Relaxed structures from a DFT study of interstitial Cu at the As core of the 90° Shockley partial in AlAs (F-43m)

They can include metastable forms and reference structures, such as a clean host or a free molecule. Learned potentials proposed many of the starting structures, and made any amorphous part.

The defect in the dipole's cell (Al288As288Cu, charge +1), relaxed in r2SCAN:
577
Lattice="19.6482 -19.728 0.0167 22.0094 19.728 -0.0284 0 0 16.0645" pbc="T T T"
Al 22.732 -16.023 0.011
Al 18.007 -12.733 0.008
As 10.99 -10.263 0.022
As 17.977 -10.271 0.007
Al 20.302 -9.451 0.005
As 20.343 -6.987 0.005
As 27.23 -7 0.003
Al 22.662 -6.162 0.003
Al 29.54 -6.226 0.023
Al 8.613 -6.12 0.017
As 36.286 -3.806 -0.006
As 8.52 -3.666 0.017
As 22.797 -3.694 -0.001
As 29.619 -3.747 0.035
Al 3.817 -2.86 0.008
Al 18.214 -2.871 0
Al 25.117 -2.868 -0.005
Al 1.102 0.418 0.011
Al 7.931 0.403 0.037
As 35.456 2.82 0.008
As 21.191 2.877 -0.002
As 28.192 2.924 0.012
Al 23.507 3.727 -0.002
Al 16.685 3.754 -0.001
As 30.645 6.136 0.041
As 16.753 6.196 0.007
As 23.628 6.18 0.002
Al 19.046 7.001 0.002
Al 25.95 7.005 0.01
Al 32.99 6.98 0.01
As 12.153 9.419 -0.011
As 19.067 9.452 0.007
As 25.998 9.462 0.003
Al 14.457 10.205 0.029
Al 21.364 10.285 -0.002
Al 28.325 10.289 0.014
As 21.325 12.744 -0.008
As 28.3 12.75 -0.005
Al 16.725 13.472 -0.002
Al 23.632 13.571 -0.012
As 23.514 16.029 -0.025
Al 18.892 16.824 -0.023
As 3.437 -0.415 0.069
Al 30.627 3.671 0.146
As 14.435 12.653 0.075
Al 31.939 -3.031 0.23
Al 13.978 0.613 0.251
As 32.485 -0.621 0.743
Al 11.652 0.604 1.36
As 34.786 -0.626 1.751
As 12.262 -3.575 1.858
As 28.859 -0.471 1.947
Al 24.365 0.431 1.948
As 10.967 2.93 1.92
As 16.969 -16.844 2.008
Al 19.288 -16.013 2.014
As 19.171 -13.557 2.014
As 26.063 -13.526 1.99
Al 14.482 -12.755 2.021
Al 21.485 -12.737 2.013
As 14.477 -10.276 2.014
As 21.451 -10.277 2.01
As 28.335 -10.278 1.997
Al 23.758 -9.451 2.011
Al 30.651 -9.531 2.009
Al 9.831 -9.392 2.036
Al 16.816 -9.445 2.017
As 30.644 -7.093 2.016
As 16.859 -6.977 2.02
As 23.789 -6.991 2.009
As 9.844 -6.903 2.022
Al 19.197 -6.16 2.015
Al 26.098 -6.19 2.008
Al 12.196 -6.057 1.952
As 5.033 -3.666 2.025
As 19.335 -3.697 2.018
As 26.197 -3.721 2.003
Al 35.16 -3.059 2.018
Al 21.672 -2.862 2.005
Al 28.5 -2.938 2.025
Al 14.706 -2.816 1.985
As 22.023 -0.409 1.987
Al 17.548 0.407 2.032
Al 39.328 0.433 1.969
As 4.224 2.87 1.998
As 17.766 2.867 2.008
As 24.676 2.883 1.999
Al 34.2 3.597 2.023
Al 20.063 3.707 2.011
Al 6.488 3.754 1.962
Al 13.232 3.791 1.97
As 34.148 6.089 2.005
As 13.293 6.228 2.005
As 20.176 6.164 2.011
As 27.136 6.172 2.015
Al 8.712 7.007 1.957
Al 15.601 6.981 2.015
Al 22.479 7.006 2.013
As 15.613 9.425 2.032
As 22.52 9.466 2.009
As 29.515 9.458 2.023
Al 17.907 10.247 2.016
Al 24.835 10.299 2.01
As 17.871 12.701 2.017
As 24.811 12.76 2.001
Al 20.159 13.545 2.002
Al 27.133 13.6 2.005
As 20.043 16.004 1.986
Al 22.33 16.85 1.982
As 21.992 19.305 1.983
Al 32.938 -6.322 2.122
Al 7.36 -2.789 2.058
As 15.274 -0.422 2.064
Al 4.645 0.425 2.053
Al 27.006 3.722 2.099
Al 29.486 6.979 2.062
As 7.024 -0.342 2.178
As 31.764 2.784 2.165
As 32.901 -3.882 2.265
Al 31.09 0.411 2.473
As 11.797 -0.388 3.676
Al 11.206 -2.759 3.928
As 38.12 -0.425 3.915
Al 27.7 0.414 3.905
Al 35.749 0.418 3.883
Al 9.863 3.781 3.949
As 20.438 -16.851 4.021
Al 22.743 -16.024 4.025
As 15.677 -13.563 4.022
As 22.627 -13.567 4.02
Al 18.007 -12.737 4.021
Al 24.927 -12.745 4.014
As 10.993 -10.269 4.035
As 17.981 -10.276 4.02
As 24.883 -10.292 4.016
Al 20.304 -9.456 4.019
Al 27.187 -9.5 4.009
Al 13.32 -9.395 4.014
As 27.186 -7.056 4.016
As 20.345 -6.994 4.017
As 13.341 -6.908 3.993
Al 29.5 -6.346 4.024
Al 22.66 -6.165 4.016
Al 15.702 -6.121 4.026
Al 8.688 -6.001 4.034
As 29.496 -3.921 4.011
As 36.291 -3.779 4.047
As 15.806 -3.655 4.036
As 22.789 -3.703 4.012
As 8.717 -3.488 4.038
Al 3.797 -2.87 4.024
Al 18.189 -2.853 4.023
Al 25.103 -2.882 4.009
As 3.445 -0.419 4.015
As 25.404 -0.423 3.98
Al 1.127 0.424 3.997
Al 14.094 0.39 4.038
Al 20.919 0.422 4.031
As 14.323 2.863 3.965
As 21.204 2.876 4.015
As 35.451 2.86 4.006
As 7.561 3.013 3.996
Al 16.619 3.683 4.008
Al 23.522 3.72 4.018
Al 37.797 3.705 3.985
As 16.72 6.142 4.021
As 9.855 6.228 3.959
As 23.645 6.181 4.015
Al 12.152 7.01 4.008
Al 19.02 6.97 4.017
Al 25.967 7.019 4.026
Al 32.994 6.972 4.022
As 12.148 9.449 4.017
As 19.054 9.426 4.019
As 26.022 9.485 4.015
Al 14.463 10.197 4.047
Al 21.352 10.27 4.016
Al 28.353 10.331 4.024
As 21.317 12.729 4.009
As 28.362 12.814 4.008
Al 16.724 13.49 4.032
Al 23.622 13.562 4.006
As 23.501 16.018 3.992
Al 18.887 16.848 3.983
As 18.582 -0.411 4.08
As 28.217 2.837 4.055
As 30.649 6.118 4.086
As 14.451 12.635 4.089
Al 30.625 3.641 4.161
Al 31.71 -3.053 4.262
Al 8.046 0.614 4.27
As 31.197 -0.63 4.793
Al 10.368 0.602 5.381
As 28.886 -0.621 5.775
As 34.816 -0.484 5.919
Al 39.306 0.422 5.933
As 10.977 2.936 5.936
As 16.955 -16.852 6.022
Al 19.279 -16.024 6.029
As 19.164 -13.564 6.032
As 26.06 -13.525 6.037
Al 14.517 -12.716 6.03
Al 21.48 -12.745 6.03
As 21.443 -10.285 6.029
As 28.336 -10.279 6.018
As 14.493 -10.248 6.018
Al 23.75 -9.461 6.022
Al 30.646 -9.51 6.044
Al 9.832 -9.394 6.042
Al 16.83 -9.437 6.026
As 16.871 -6.976 6.021
As 23.775 -7.005 6.025
As 9.844 -6.905 6.038
Al 19.206 -6.16 6.025
Al 26.084 -6.219 6.025
Al 12.194 -6.057 6.022
As 26.161 -3.763 6.023
As 5.01 -3.698 6.023
As 19.344 -3.702 6.021
As 12.253 -3.571 6.023
Al 28.469 -3.043 6.007
Al 35.132 -2.951 6.033
Al 21.678 -2.867 6.022
Al 7.325 -2.805 6.029
As 22.042 -0.418 6.029
Al 24.353 0.442 6.007
As 4.213 2.876 6.023
As 17.743 2.863 6.021
As 24.677 2.891 6.024
Al 13.264 3.723 5.981
Al 20.054 3.694 6.02
Al 27.021 3.717 6.032
Al 34.278 3.704 6.049
Al 6.487 3.753 6.03
As 13.287 6.177 6.003
As 20.17 6.156 6.024
As 27.131 6.176 6.032
As 34.198 6.166 6.025
Al 8.714 7.001 5.979
Al 15.59 6.963 6.03
Al 22.477 6.995 6.022
As 22.517 9.454 6.022
As 29.511 9.472 6.037
Al 17.906 10.232 6.027
Al 24.832 10.284 6.023
As 17.88 12.683 6.026
As 24.802 12.744 6.013
Al 20.16 13.551 6.014
Al 27.122 13.577 6.01
As 20.043 16.015 5.994
Al 22.332 16.858 5.997
As 22.006 19.317 5.971
As 30.641 -7.068 6.053
Al 32.944 -6.311 6.106
Al 14.667 -2.793 6.063
As 6.75 -0.408 6.102
Al 4.477 0.415 6.062
Al 17.379 0.416 6.074
Al 29.472 6.998 6.067
As 15.609 9.411 6.05
As 32.915 -3.868 6.188
As 14.996 -0.348 6.186
As 31.945 2.836 6.175
Al 32.608 0.456 6.472
As 10.222 -0.405 7.681
Al 10.84 -2.783 7.936
Al 27.942 0.421 7.903
Al 35.97 0.397 7.881
As 20.429 -16.853 8.04
Al 22.731 -16.023 8.044
As 15.679 -13.555 8.041
As 22.63 -13.562 8.039
Al 18.009 -12.731 8.042
Al 24.921 -12.703 8.031
As 17.979 -10.269 8.039
As 24.896 -10.252 8.032
Al 20.303 -9.45 8.038
Al 27.207 -9.462 8.025
Al 13.329 -9.421 8.031
As 13.37 -6.951 8.009
As 20.343 -6.987 8.038
As 27.229 -7.003 8.034
Al 22.661 -6.163 8.035
Al 8.614 -6.12 8.05
Al 15.722 -6.146 8.032
As 36.286 -3.804 8.017
As 8.52 -3.666 8.05
As 15.856 -3.69 8.028
As 22.797 -3.697 8.033
Al 3.817 -2.86 8.041
Al 18.215 -2.87 8.034
Al 25.117 -2.867 8.023
As 18.587 -0.428 8.027
As 25.566 -0.418 7.952
As 38.269 -0.436 7.971
Al 1.102 0.419 8.043
Al 20.902 0.423 8.015
As 35.472 2.831 8.037
As 7.625 2.878 8.01
As 21.195 2.875 8.03
As 28.247 2.862 8.009
As 14.402 3.013 8.016
Al 23.517 3.72 8.026
Al 37.801 3.712 8.015
Al 9.881 3.764 7.951
Al 16.684 3.754 8.032
As 9.851 6.209 7.983
As 16.752 6.196 8.04
As 23.633 6.176 8.034
Al 12.157 6.979 8.012
Al 19.045 7.001 8.034
Al 25.957 6.998 8.037
Al 32.992 6.984 8.033
As 12.151 9.421 8.024
As 19.067 9.452 8.038
As 26 9.458 8.035
Al 21.364 10.286 8.029
Al 28.326 10.288 8.044
As 21.325 12.744 8.024
As 28.301 12.75 8.027
Al 16.723 13.474 8.027
Al 23.631 13.572 8.02
As 23.515 16.03 8.007
Al 18.891 16.827 8.005
As 10.991 -10.26 8.054
Al 29.538 -6.224 8.055
As 29.609 -3.752 8.051
As 3.437 -0.414 8.102
Al 7.931 0.403 8.07
Al 30.636 3.648 8.127
As 30.653 6.125 8.07
Al 14.456 10.204 8.058
As 14.434 12.65 8.098
Al 31.926 -3.032 8.249
Al 13.978 0.613 8.283
As 32.494 -0.624 8.748
Al 11.652 0.604 9.393
As 34.786 -0.627 9.773
As 12.262 -3.575 9.891
As 16.971 -16.844 10.044
Al 19.29 -16.013 10.05
As 19.171 -13.557 10.048
As 26.063 -13.525 10.023
Al 14.482 -12.755 10.05
Al 21.485 -12.737 10.046
As 14.477 -10.276 10.046
As 21.451 -10.277 10.043
As 28.335 -10.277 10.03
Al 23.759 -9.45 10.043
Al 30.648 -9.526 10.045
Al 16.816 -9.445 10.049
As 23.791 -6.991 10.041
Al 19.198 -6.16 10.047
Al 26.099 -6.188 10.038
Al 12.196 -6.057 9.985
As 26.203 -3.721 10.032
Al 35.165 -3.059 10.042
Al 21.675 -2.862 10.037
Al 28.507 -2.934 10.046
Al 14.706 -2.816 10.018
As 28.873 -0.471 9.953
As 22.029 -0.41 10.02
Al 24.375 0.426 9.964
Al 39.325 0.432 9.996
As 4.224 2.87 10.03
As 10.967 2.93 9.952
As 17.766 2.868 10.04
As 24.689 2.878 10.029
Al 34.201 3.597 10.043
Al 20.063 3.707 10.04
Al 27.034 3.703 10.004
Al 6.488 3.754 9.995
Al 13.232 3.792 10.003
As 34.149 6.088 10.032
As 13.293 6.228 10.038
As 20.176 6.165 10.042
As 27.139 6.161 10.046
Al 8.712 7.008 9.99
Al 15.601 6.981 10.047
Al 22.479 7.006 10.04
As 22.52 9.466 10.039
Al 17.906 10.247 10.047
Al 24.835 10.299 10.039
As 17.87 12.702 10.046
As 24.811 12.76 10.032
Al 20.158 13.546 10.033
Al 27.133 13.6 10.036
As 20.041 16.005 10.016
Al 22.329 16.85 10.014
As 21.99 19.305 10.015
Al 9.831 -9.393 10.066
As 30.64 -7.086 10.054
As 16.859 -6.977 10.053
As 9.844 -6.903 10.056
Al 32.94 -6.333 10.147
As 5.033 -3.666 10.057
As 19.337 -3.697 10.052
Al 7.36 -2.788 10.091
As 15.274 -0.422 10.096
Al 4.645 0.425 10.085
Al 17.547 0.407 10.065
Al 29.484 6.975 10.076
As 15.612 9.426 10.064
As 29.515 9.455 10.054
As 7.024 -0.341 10.21
As 31.765 2.784 10.18
As 32.911 -3.897 10.271
Al 31.111 0.407 10.467
As 11.797 -0.388 11.708
As 38.121 -0.427 11.945
Al 27.705 0.404 11.891
Al 35.747 0.404 11.908
Al 24.928 -12.743 12.047
As 24.885 -10.288 12.049
Al 27.188 -9.496 12.042
Al 13.319 -9.399 12.046
As 27.187 -7.05 12.049
As 13.34 -6.911 12.026
Al 22.662 -6.164 12.047
As 22.795 -3.702 12.044
Al 25.11 -2.882 12.035
Al 11.206 -2.759 11.96
As 3.444 -0.419 12.048
As 25.41 -0.422 12.01
Al 1.126 0.424 12.028
As 35.441 2.847 12.032
As 14.323 2.863 11.996
As 21.205 2.876 12.044
As 7.562 3.013 12.029
Al 16.619 3.684 12.039
Al 23.522 3.723 12.033
Al 37.795 3.701 12.019
Al 9.864 3.781 11.982
As 9.855 6.228 11.992
As 23.643 6.183 12.043
Al 12.152 7.01 12.04
Al 19.02 6.971 12.048
Al 25.964 7.019 12.043
Al 32.991 6.966 12.045
As 12.148 9.45 12.05
As 26.021 9.485 12.044
Al 21.352 10.271 12.047
As 21.316 12.73 12.04
As 28.362 12.813 12.039
Al 23.621 13.561 12.037
As 23.5 16.018 12.024
Al 18.887 16.845 12.015
As 20.44 -16.851 12.054
Al 22.744 -16.023 12.058
As 15.673 -13.568 12.054
As 22.628 -13.566 12.053
Al 18.005 -12.739 12.054
As 10.991 -10.275 12.068
As 17.979 -10.278 12.052
Al 20.304 -9.456 12.051
As 20.346 -6.994 12.05
Al 29.498 -6.332 12.062
Al 15.701 -6.123 12.059
Al 8.687 -6.002 12.066
As 29.5 -3.896 12.051
As 36.291 -3.782 12.075
As 15.806 -3.656 12.068
As 8.717 -3.488 12.07
Al 3.796 -2.87 12.056
Al 18.188 -2.853 12.055
As 18.582 -0.411 12.112
Al 14.093 0.39 12.07
Al 20.919 0.422 12.058
As 28.191 2.847 12.082
As 16.72 6.143 12.053
As 30.641 6.122 12.116
As 19.053 9.427 12.05
Al 14.464 10.197 12.079
Al 28.353 10.331 12.052
As 14.45 12.634 12.121
Al 16.725 13.487 12.062
Al 30.613 3.653 12.151
Al 31.742 -3.09 12.272
Al 8.046 0.614 12.302
As 31.292 -0.663 12.757
Al 10.368 0.602 13.414
As 28.989 -0.568 13.756
As 34.841 -0.496 13.958
Al 24.347 0.445 14.027
Al 39.305 0.419 13.965
As 10.978 2.936 13.969
Al 13.265 3.723 14.013
Al 20.054 3.695 14.049
As 13.288 6.176 14.034
Al 8.715 7.002 14.012
As 24.801 12.743 14.044
Al 20.16 13.551 14.046
Al 27.121 13.576 14.042
As 20.041 16.014 14.027
Al 22.331 16.857 14.029
As 22.005 19.316 14.003
As 16.953 -16.855 14.055
Al 19.28 -16.024 14.061
As 19.164 -13.564 14.064
As 26.061 -13.524 14.069
Al 14.506 -12.734 14.062
Al 21.481 -12.743 14.062
As 14.485 -10.262 14.051
As 21.446 -10.281 14.061
As 28.337 -10.277 14.05
Al 23.754 -9.455 14.054
Al 30.646 -9.509 14.076
Al 9.832 -9.396 14.074
Al 16.824 -9.445 14.059
As 30.643 -7.065 14.085
As 16.869 -6.982 14.053
As 23.783 -6.995 14.058
As 9.843 -6.907 14.07
Al 32.949 -6.315 14.144
Al 19.204 -6.164 14.057
Al 26.093 -6.206 14.059
Al 12.193 -6.058 14.054
As 5.01 -3.698 14.055
As 19.343 -3.704 14.052
As 26.181 -3.738 14.057
As 12.253 -3.572 14.055
Al 28.495 -3.032 14.068
Al 35.141 -2.965 14.068
Al 21.679 -2.868 14.052
Al 7.324 -2.806 14.061
Al 14.667 -2.794 14.095
As 6.75 -0.409 14.134
As 22.04 -0.418 14.058
Al 4.477 0.415 14.094
Al 17.378 0.416 14.105
As 4.215 2.876 14.056
As 17.743 2.864 14.052
As 24.657 2.894 14.054
Al 34.284 3.678 14.073
Al 6.488 3.754 14.062
Al 26.975 3.751 14.054
As 34.173 6.139 14.057
As 20.169 6.157 14.055
As 27.125 6.196 14.061
Al 15.591 6.965 14.063
Al 22.475 6.996 14.051
Al 29.469 7.003 14.098
As 15.609 9.412 14.084
As 22.516 9.455 14.053
As 29.51 9.474 14.068
Al 17.907 10.232 14.06
Al 24.831 10.285 14.052
As 17.879 12.683 14.059
As 32.921 -3.873 14.227
As 14.995 -0.349 14.218
Cu 29.417 1.82 14.237
As 31.861 2.776 14.224
Al 32.627 0.404 14.514
As 10.223 -0.405 15.713
Al 35.976 0.388 15.926
As 13.369 -6.953 16.04
Al 10.84 -2.783 15.968
As 25.546 -0.409 15.982
As 38.275 -0.438 16.007
Al 20.899 0.424 16.046
Al 27.891 0.448 16.008
As 7.626 2.878 16.042
As 14.402 3.013 16.048
Al 37.795 3.709 16.044
Al 9.882 3.764 15.983
As 9.852 6.208 16.015
Al 12.158 6.977 16.043
As 20.43 -16.854 16.071
As 15.674 -13.559 16.074
As 22.63 -13.561 16.071
Al 24.921 -12.702 16.063
As 24.897 -10.25 16.064
Al 27.208 -9.46 16.058
Al 13.328 -9.425 16.064
Al 15.721 -6.147 16.064
As 15.855 -3.692 16.059
As 18.586 -0.428 16.058
